Computed values

* barium lutetium tungsten oxide Ba₆Lu₂W₃O₁₈ in R3̄m, no. 166: r2SCAN K/G 1.92, speed of sound (longitudinal) 5.13 km/s, transverse speed of sound 2.84 km/s, average sound velocity 3.16 km/s, ΘD 386 K, κL,min 1.0 W/mK
* strontium copper phosphide SrCu₃P₂ in C2/m, no. 12: r2SCAN bulk modulus B0 67 GPa
* lead yttrium oxide PbY₆O₁₂ in P1̄, no. 2: r2SCAN computed lowest direct bandgap 0.73 eV, computed Eg^SOC 0.67 eV
* C36H34N2NiO6 in P-1: r2SCAN+rVV10 elastic stiffness constant C11 19.2 GPa, elastic stiffness constant C12 11.1 GPa, elastic stiffness constant C13 10.2 GPa, elastic stiffness constant C22 20.2 GPa, elastic stiffness constant C23 11.6 GPa, elastic stiffness constant C33 52.0 GPa
* cesium technetium fluoride Cs₂TcF₆ in P3̄m1, no. 164: r2SCAN Tc quadrupolar coupling constant CQ (absolute value) 5.16 MHz, highest-frequency Tc NQR line 0.860 MHz, EFG Vzz (F) 10.5 ×10²¹ V/m², EFG asymmetry (F) 0.06
* actinium cobalt oxide Ac₃CoO₆ in Cmc2₁, no. 36: r2SCAN+U net magnetic moment μ 0.40 μB/atom
* GaSnO2F in P4mm: r2SCAN mn* parallel to the (001) plane 0.38 m0, electron effective mass along c 1.5 m0
* strontium nickel hafnium sulfide SrNiHfS₃ in P2₁/m, no. 11: r2SCAN elastic stiffness constant C11 97.7 GPa, elastic stiffness constant C12 50.3 GPa, elastic stiffness constant C13 59.5 GPa, elastic stiffness constant C22 171 GPa, elastic stiffness constant C23 45.9 GPa, elastic stiffness constant C33 124 GPa
* YbPtGa intermetallic in Pnma, no. 62: r2SCAN ρ × λ (worst axis) 24.0 ×10⁻¹⁶ Ω m²
* rubidium mercury oxide RbHg₂O₂ in P1̄, no. 2: r2SCAN electron effective mass at 19° from the c axis 0.50 m0, electron effective mass at 12° from the a axis 0.76 m0, electron effective mass m* along a direction tilted 22° from the reciprocal axis b* 4.6 m0
* Mn₃Al intermetallic in I4/mmm, no. 139: r2SCAN reflectance at 450 nm 50 %, reflectance at 550 nm 51 %, reflectance at 633 nm 53 %, reflectance at 650 nm 53 %
* ZrAgZnIn intermetallic in Pmmm, no. 47: r2SCAN average volume per atom 19.1 A^3/atom